DFT (LDA) predicts that monoclinic (P21/c) ZrO2 with Sr on 3.12% of the cation sites and Mo on 3.12% of the cation sites (stress-free, one quasi-random Zr30SrMoO64 cell) has an average clamped static dielectric constant of 20.5, a minimum principal static dielectric constant (clamped, constant strain) of 16.6, a second-largest principal static permittivity at constant strain of 21.5 and a largest principal static ε$_{r}$ at constant strain of 23.4.
DFT-PBEsol predicts that monoclinic HfO$_{2}$, space group P21/c (clamped to the polar phase's (001) plane at 0% biaxial strain, in its own lowest orientation) (remark: not checked against measurements) has an average clamped static dielectric constant of 18.3, an ε$_{⊥}$ at constant strain (long axis ∥ film normal, twofold axis in the film plane) of 15.2, an average ion-clamped dielectric constant ε$_{∞}$ of 4.98, a minimum principal static dielectric constant (clamped, constant strain) of 14.9, a second-largest principal static permittivity at constant strain of 19.4 and a largest principal static ε$_{r}$ at constant strain of 20.4.
r²SCAN+rVV10 with PBEsol's Born charges and ε∞ gives (Al, H) co-doped rutile TiO$_{2}$ (1 Ti-site Al and 1 interstitial H in 8 f.u.) (lowest arrangement found, (110) film clamped to the lattice of MoO2, space group P1, the ideal rutile cell's axes a ≤ b, single domain at 0 K and fixed strain) (remark: this method missed its lab check; undoped rutile TiO2 comes out much too soft) an average static dielectric constant of 50.0, an out-of-plane static dielectric constant of 49.9, a static dielectric constant ε$_{0}$ in the a direction of 40.3, a static κ along the b axis of 42.1 and a static permittivity parallel to the c axis of 67.5.
DFT-HSE06 predicts that tetragonal (P42/nmc) HfO2 with Ba on 6.25% of the cation sites and Mo on 6.25% of the cation sites (stress-free, one quasi-random Hf28Ba2Mo2O64 cell) (remark: the same calculation in r2SCAN+rVV10 missed its lab check; the tetragonal cell is distorted, and is tetragonal only on average) has an average clamped static dielectric constant of 32.7, a minimum principal static dielectric constant (clamped, constant strain) of 22.9, a second-largest principal static permittivity at constant strain of 35.4 and a largest principal static ε$_{r}$ at constant strain of 39.7.